Computed values

LDA on r²SCAN+rVV10 geometries gives an unsupported 6-cation-layer (111) slab cleaved from ferroelectric o-ZrO2 (Pca21) (polar axis c, with 1 × (OH⁻ added on the positive face and H⁺ added on the negative face), doped with 1 Ti for Zr per 46 Å² cell, dopants in the outermost cation layer at the polarization's negative face) (remark: the same calculation in r2SCAN+rVV10 missed its lab check) a dopant segregation energy from the center of the film (negative when segregation is favored) of -0.219 eV per Ti. PBEsol on r²SCAN+rVV10 geometries gives a substrate-free Hf0.5Zr0.5O2 film 6 cation layers thick, cut parallel to the (001) plane of the antipolar Pbca crystal (indexed on a 10.0 × 5.2 × 5.1 Å cell, Hf and Zr in alternate planes, bare, doped with 1 Ti for Hf per 53 Å² cell, dopants in the outermost cation layer) (remark: the same calculation in r2SCAN+rVV10 missed its lab check) a dopant segregation energy from the center of the film (negative when segregation is favored) of -1.011 eV per Ti.